- Pd6AgZn (space group P4/mmm): r2SCAN mean Bader basin volume (Pd) 15.6 Å³, mean Bader basin volume (Ag) 14.9 Å³, mean Bader basin volume (Zn) 11.1 Å³
- Na3GaNp3S8 (space group R-3m): r2SCAN mean Bader basin volume (Na) 9.5 Å³, mean Bader basin volume (Ga) 11.3 Å³, mean Bader basin volume (Np) 20.5 Å³, mean Bader basin volume (S) 32.2 Å³
- InAl2Ge2 (space group P-3m1): r2SCAN mean Bader basin volume (In) 22.9 Å³, mean Bader basin volume (Al) 10.1 Å³, mean Bader basin volume (Ge) 31.9 Å³
- NiIrO4 (space group P2/c): r2SCAN+U mean Bader basin volume (Ni) 8.3 Å³, mean Bader basin volume (Ir) 10.8 Å³, mean Bader basin volume (O) 10.7 Å³
- CoFe2PaO6 (space group Pc): r2SCAN+U mean Bader basin volume (Co) 9.8 Å³, mean Bader basin volume (Fe) 8.4 Å³, mean Bader basin volume (Pa) 15.1 Å³, mean Bader basin volume (O) 11.8 Å³
- Y5Zr4Co4 (space group I4/m): r2SCAN mean Bader basin volume (Y) 18.6 Å³, mean Bader basin volume (Zr) 22.7 Å³, mean Bader basin volume (Co) 26.9 Å³
- CrRh2Te4 (space group C2/m): r2SCAN mean Bader basin volume (Cr) 12.4 Å³, mean Bader basin volume (Rh) 17.8 Å³, mean Bader basin volume (Te) 28.8 Å³
- SrRh(PO4)2 (space group C2/m): r2SCAN mean Bader basin volume (Sr) 17.6 Å³, mean Bader basin volume (Rh) 10.6 Å³, mean Bader basin volume (P) 2.9 Å³, mean Bader basin volume (O) 14.6 Å³
- MgIr2Al3 (space group Cmmm): r2SCAN mean Bader basin volume (Mg) 6.9 Å³, mean Bader basin volume (Ir) 37.5 Å³, mean Bader basin volume (Al) 7.8 Å³
- Cs2MnGeCl6 (space group Fm-3m): r2SCAN+U+rVV10 mean Bader basin volume (Cs) 35.8 Å³, mean Bader basin volume (Mn) 11.2 Å³, mean Bader basin volume (Ge) 15.7 Å³, mean Bader basin volume (Cl) 29.6 Å³
- La3Al2Ge4 (space group C2/m): r2SCAN mean Bader basin volume (La) 24.0 Å³, mean Bader basin volume (Al) 14.6 Å³, mean Bader basin volume (Ge) 28.3 Å³
- La2FeIr2 (space group Immm): r2SCAN mean Bader basin volume (La) 21.5 Å³, mean Bader basin volume (Fe) 15.8 Å³, mean Bader basin volume (Ir) 25.3 Å³